First-principles data

short-circuited W(110)/Pca2_1-Hf0.5Zr0.5O2(001)/W(110) heterostructure, 8 cation planes thick, ordered alloy, bcc W strained to fit the film, abrupt single-domain model, polarization counted from cubic fluorite, with 1/2 O added for each outermost cation at its top interface, at the top electrode by PBEsol with a finer k-mesh on r2SCAN+rVV10 geometries (remark: the same calculation in r2SCAN+rVV10 missed its lab check; includes any change in the interface's bonding) → change in the interfacial barrier EC − EF on ferroelectric switching (P away from minus toward the electrode) 0.10 eV
shorted FeCAP made of (001)-oriented Pca21 Hf0.5Zr0.5O2 and (111)-oriented, titanium-terminated TiN electrodes, 8 cation planes thick, ordered alloy, rock-salt TiN strained to fit the film, abrupt single-domain model, polarization counted from cubic fluorite, with Nb in place of the metal of the electrode's first plane at its top interface, at the top electrode by spin-polarized r2SCAN+rVV10 on geometries relaxed without spin (remark: the same calculation in r2SCAN+rVV10 missed its lab check; includes any change in the interface's bonding) → change in the interfacial barrier EC − EF on ferroelectric switching (P away from minus toward the electrode) -0.84 eV